First-principles data

MACE-MPA-0 (machine-learned potential) predicts that La2LuAlO6 in P-6m2 has a formation energy per atom of -3.47 eV per atom.
LDA predicts that W3ZrGeSi7 in I4mm (with the lattice vectors of W3MoGeSi7) has a density of states within about 0.4 eV of the Fermi energy of 0.261 states/eV per atom.